BEEF-vdW run on NbNiSi (100) surface in Pnma, d_slab = 9.3 Å (remark: doubtful: it includes the strain energy of another functional's geometry) finished: surface energy = 3.0 J/m2
HSE run on CaNiGa2 (001) surface in Cmcm, d_slab = 17.2 Å (remark: doubtful: it includes the strain energy of another functional's geometry) finished: surface energy = 1.2 J/m2
DFT-LDA run on SrSnS3 in R-3, vanadium dopant on a Sn site, 1 out of 6 (remark: doubtful: it includes the strain energy of another functional's geometry) finished: substitution energy = -0.8 eV
PBEsol+DMFT run on MnNiCu2 in I-4m2 finished: largest lasting moment of a d shell in the paramagnet = 3.542 μB, largest instantaneous moment of a d shell = 3.682 μB
DFT-LDA run on NbWAlC in P-3m1, neutral Al-on-Nb antisite defect, periodic cell with 32 atoms finished: density of states within about 0.4 eV of the Fermi level = 0.417 states/eV per atom
GGA-PBEsol run on KNaSmTaO5 in P4/nmm, Cd dopant on a Na site, 1 out of 4 finished: net spin moment of the cell = 21 μB, largest spin moment on one atom = 5.137 μB
GAM run on BaGaSbF in P4/nmm finished: density of states within about 0.4 eV of the Fermi level = 0.191 states/eV per atom
HSE run on Ge3Si2C3 in Fmm2, neutral C-on-Ge antisite defect (next to 2 Ge and 2 Si), supercell size: 40 atoms, reference: pure elements finished: defect formation energy = -1.2 eV
r²SCAN run on FrRhF6 (11-20) surface in R-3, d_slab = 8.0 Å finished: net moment = 0.2 μB/atom
HISS run on MgLaCuZn in F-43m, (110) surface, 12.2 Å film (remark: doubtful: it includes the strain energy of another functional's geometry) finished: surface energy = 1.0 J/m2
DFT-LDA run on MgPb2S3 (11-20) surface in P-3m1, d_slab = 12.0 Å (remark: doubtful: the cells may differ in a second way, such as a distortion that only some of them made, so their differences needn't come from the stated change) finished: ionization energy = 5.2 eV
r2SCAN+D3(BJ)-ATM run on In3AsSSe2 in Pmn21, (100) surface, 4.1 Å film finished: ionization energy = 5.9 eV
r2SCAN+SOC run on BaCu2In in R-3m, (11-20) surface, 6.7 Å film finished: surface energy = 0.8 J/m2
WC run on NaH2S2O4 in C2, Se dopant on a S site (2-fold site), 1 out of 8 finished: calculated widest gap near the Fermi level = 3.469 eV, calculated gap between filled and empty levels = 3.469 eV
HSE run on Mo3Co3Al2 in R32 finished: calculated band gap = 0.0 eV
HSEsol run on YPd2Si2, thin film exposing the (100) face, thickness ~8 Å, Au replacing the outermost Pd atoms finished: work function = 4.5 eV
GGA-PBEsol run on Na3LiMn2Br4Cl4 in Pm (remark: doubtful) finished: mean electron mass = 2.04 m_e
HSE run on Fe3Co4NiB4 in Cmm2, neutral Fe-on-Co antisite defect (next to 4 B, 3 Co, 5 Fe and 3 Ni), supercell size: 36 atoms, reference: pure elements (remark: doubtful: it includes the strain energy of another functional's geometry) finished: defect formation energy = 0.2 eV
GGA-PBEsol run on beta-BeO, Si dopant on a Be site, 1 out of 16 finished: substitution energy = 5.9 eV
r2SCAN+rVV10 run on MnB (001) surface in Cmcm, d_slab = 8.8 Å finished: surface energy = 3.2 J/m2
PBE0 run on Na2Li4W3O12 in P-1 finished: calculated band gap = 7.4 eV
HSE run on MgLa2Al (110) surface in Fm-3m, d_slab = 8.1 Å (remark: doubtful) finished: density of states within about 0.2 eV of the Fermi level = 0.738 states/eV per atom
DFT-LDA run on CuGeSiP3 (010) surface in Cm, d_slab = 3.7 Å (remark: doubtful: it includes the strain energy of another functional's geometry) finished: surface energy = 0.9 J/m2
HSE run on CaMgAsO4F in C2/c, Ge substituting for As, 1 in 4 finished: substitution energy = 1.9 eV
r²SCAN run on Cu2GeSTe2 in Imm2, (100) surface, 4.2 Å film finished: surface energy = 0.3 J/m2
r²SCAN run on Ta8Cr in I4/mmm, (110) surface, 20.6 Å film finished: mean distance to the nearest neighbour = 2.753 Å, distance between the film's outermost nuclei = 18.37 Å, shortest distance between two atoms = 2.608 Å
r2SCAN+rVV10 run on MnCr2GeS6 in R3, neutral Cu in an interstitial position, periodic cell with 30 atoms finished: calculated gap between filled and empty levels = 0.000 eV
DD-r2SCANH run on SiS2 in C2 finished: calculated widest gap near the Fermi level = 4.108 eV, calculated gap between filled and empty levels = 4.108 eV
r²SCAN run on Sc2Pt11AuIn2 in I4/mmm finished: energy of formation = -0.8 eV/atom
GGA-PBEsol run on HfTa2NbC4 in R3m finished: lowest optical phonon at the zone centre (negative if imaginary) = 103.2 cm⁻¹
SOGGA run on CaSiO3-walstromite, In dopant on a Ca site (site 3 of 3), 1 out of 6 finished: net spin moment of the cell = 0.999 μB, largest spin moment on one atom = 0.414 μB
GGA-PBEsol run on LiMnF4 (010) surface in P21/c, d_slab = 11.6 Å finished: largest spin moment on one atom = 3.333 μB